First-principles data

chromium-doped tetragonal ZrO2 (space group P42/nmc) with Cr on 6.25% of its cation sites and compensating vacancies on 1.56% of its O sites, no applied stress, one SQS realization with cell contents Zr30Cr2O63 by r2SCAN+rVV10 -> effective coordination number of Cr 5.4, mean bond length of Cr 1.982 Å, effective coordination number of Zr 6.5, mean bond length of Zr 2.146 Å, effective coordination number of O 3.2, mean bond length of O 2.134 Å